Crystal  Symmetry  Method  Remark  ΔE relative to Cmcm [meV/atom]
CaZn  P4/mmm  DFT (r2SCAN)  doubtful  23.06
BaIrGa2  P63/mmc  WC  doubtful: it includes the strain energy of another functional's geometry  20.24